DFT results

| compound | symmetry | case | theory | remark | result |
|---|---|---|---|---|---|
| HfRu₂As₂ | I4/mmm | - | PET-MAD-S 1.6 (machine-learned potential) | - | bulk modulus B0 181 GPa |
| Li₂ZnCdIn₂Se₆ | P1 | - | PBEsol | - | bulk modulus B0 39 GPa |
| TiRh₄Zn₂Al | P4/mmm | - | PET-OMat-S (machine-learned potential) | - | E_form -0.8 eV per atom |
| YSc₂In₃S₆ | C2/m | - | SevenNet-0 (machine-learned potential) | without LO-TO splitting | ω_max(Γ) 252 cm^-1 |
| Hf₂ScMn₃Ge₃ | Amm2 | - | r2SCAN | - | average bond length from Hf to its 15 closest atoms 3.098 Å |
| As₄S₃O | P1 | +3% biaxial strain in the (001) plane, other dimensions held | rVV10 | - | frequency of the lowest Γ-point optical mode (negative values denote imaginary frequencies) 47.13 cm^-1 |
| Nb4Mo | P-1 | - | PBEsol | - | atomic volume 17 Å^3/atom |
| BaScS2F | P4/mmm | - | LDA | - | calculated bandgap 1.1 eV |